First-principles data

At the r²SCAN+rVV10 level, orthorhombic YBi3O4Cl4 (Pmm2, No. 25) shows an electron mass parallel to the a-axis of 0.32 m_e, an electron effective mass along the b axis of 0.32 m_e and an electron effective mass along c of 0.46 m_e.

At the r²SCAN+rVV10 level, monoclinic Tl2MnNp2S6 (C2/m, No. 12) shows an effective mass mn* for electrons 2° away from the a axis of 12 m_e, an electron effective mass along the b axis of 16 m_e and an electron effective mass me* at 2° from the (001) normal of 47 m_e.

According to r²SCAN+rVV10, BaLa2Te4 (Cmcm) has an electron mass parallel to the a-axis of 0.31 m_e, an electron effective mass along the b axis of 0.70 m_e and an electron effective mass along c of 1.3 m_e.

According to r²SCAN+U, β-lithium vanadyl arsenate has an electron effective mass along the b axis of 1.3 m_e, an electron mass parallel to the a-axis of 2.2 m_e and an electron effective mass along c of 31 m_e.

At the r2SCAN level, rhombohedral Zn3Al2Se6 (R3, No. 146) shows a mn* parallel to the (001) plane of 0.19 m_e and an electron effective mass along c of 0.17 m_e.

According to r²SCAN+rVV10, tetragonal RbLi2AsSe4 (I-42m, No. 121) has a mn* parallel to the (001) plane of 0.59 m_e and an electron effective mass along c of 0.48 m_e.

According to r2SCAN, rhombohedral LiY2TaO6 (R3, No. 146) has a mn* parallel to the (001) plane of 9.8 m_e and an electron effective mass along c of 2.9 m_e.

At the r²SCAN+U level, monoclinic CaGe2VO7 (C2, No. 5) shows an electron effective mass me* at 9° from the (001) normal of 5.5 m_e, an electron effective mass along the b axis of 12 m_e and an effective mass mn* for electrons 9° away from the a axis of 14 m_e.

At the r²SCAN+rVV10 level, orthorhombic Rb2GaBS4 (Fddd, No. 70) shows an electron mass parallel to the a-axis of 0.48 m_e, an electron effective mass along the b axis of 0.76 m_e and an electron effective mass along c of 1.8 m_e.

According to r²SCAN+rVV10, triclinic C22H14N8O14 (P-1, No. 2) has an electron effective mass at 11° from the b axis of 5.6 m_e, an electron effective mass me* at 6° from the (001) normal of 16 m_e and an effective mass mn* for electrons 4° away from the a axis of 35 m_e.

At the r2SCAN level, monoclinic NaYZrS4 (P2/m, No. 10) shows an electron effective mass along the b axis of 0.34 m_e, an effective mass mn* for electrons 4° away from [101] of 1.0 m_e and an effective mass of electrons in the [10−1] direction of 5.6 m_e.

According to r2SCAN, rhombohedral NaCeS2 (R-3m, No. 166) has a mn* parallel to the (001) plane of 6.4 m_e and an electron effective mass along c of 5.6 m_e.

According to r2SCAN, monoclinic TlAg5F6 (C2/m, No. 12) has an effective mass mn* for electrons 14° away from [10−1] of 0.46 m_e, an electron effective mass along the b axis of 0.51 m_e and an effective mass mn* for electrons 19° away from [101] of 0.64 m_e.

According to r²SCAN+rVV10, CsAuPuS3 (Cmcm) has an electron mass parallel to the a-axis of 2.7 m_e and an electron effective mass along c of 11 m_e.

According to r²SCAN+rVV10, tetragonal CsKTe (P4/nmm, No. 129) has a mn* parallel to the (001) plane of 0.30 m_e and an electron effective mass along c of 0.26 m_e.

According to r²SCAN+rVV10, Na3NdAc2Te6 (C2/m) has an electron effective mass along the b axis of 0.41 m_e, an electron effective mass me* at 23° from the (001) normal of 0.46 m_e and an effective mass of electrons in the [10−1] direction of 0.56 m_e.

According to r²SCAN+rVV10, C12H4Br4O2 (P21/c) has an effective electron mass at 2° to the a* axis of 6.3 m_e, an electron effective mass along the b axis of 17 m_e and an effective electron mass at 2° to the c direction of 20 m_e.

According to r2SCAN, monoclinic NaSrBO3 (sodium strontium orthoborate) (P21/c, No. 14) has an electron effective mass me* at 13° from the (001) normal of 0.39 m_e, an effective mass mn* for electrons 13° away from the a axis of 0.70 m_e and an electron effective mass along the b axis of 0.76 m_e.

At the r²SCAN+U level, orthorhombic LiVPO4 (Cmcm, No. 63) shows an electron mass parallel to the a-axis of 1.2 m_e, an electron effective mass along c of 1.6 m_e and an electron effective mass along the b axis of 1.6 m_e.

According to r2SCAN, tetragonal Zr2NiRuSb2 (I-42d, No. 122) has a mn* parallel to the (001) plane of 0.66 m_e and an electron effective mass along c of 1.3 m_e.

According to r2SCAN, tetragonal SrVH2O (I4/mcm, No. 140) has a mn* parallel to the (001) plane of 1.9 m_e and an electron effective mass along c of 2.4 m_e.

At the r²SCAN+rVV10 level, C12H10N4O6 (C2/c) shows an effective electron mass at 13° to the a* axis of 3.4 m_e, an electron effective mass along the b axis of 10 m_e and an effective electron mass at 13° to the c direction of 11 m_e.

According to r²SCAN+U+rVV10, C4H20MnN4O18V6 (P-1) has an effective mass mn* for electrons 2° away from the a axis of 1.2 m_e, an electron effective mass me* at 18° from the (001) normal of 6.5 m_e and a conduction-band effective mass 8° off the ac-plane normal of 23 m_e.

According to r²SCAN+rVV10, monoclinic RbKPbS2 (C2/m, No. 12) has an electron effective mass along the b axis of 0.22 m_e, an effective mass mn* for electrons 13° away from [101] of 3.1 m_e and an effective mass mn* for electrons 10° away from [10−1] of 5.3 m_e.